Simulation summary

## cassiterite (SnO₂), Sc_Sn, charge +1, spin 1, about C2v symmetry, nucleus: Sn with 6 O at 2.04 to 2.09 Å, 4.81 Å from the atom with the most spin, mean of 4 alike
HSE06 results
Voronoi atomic spin population ρ: 0.000 electrons

## monoclinic HfO₂ (P2₁/c, No. 14), F_O-Lu_Hf associate, charge +1, spin 1/2, on the O site with 3 Hf at a mean 2.08 Å, about C1 symmetry, nucleus: Hf with 7 O at 2.06 to 2.18 Å, 2.13 Å from the atom with the most spin
DD-PBE0 on HSE06 geometries results
remark: the isotropic part lacks core polarization
isotropic component of the ¹⁷⁷Hf hyperfine tensor: -20.1 MHz
¹⁷⁷Hf anisotropic hyperfine parameter b (A∥ = a + 2b): 0.83 MHz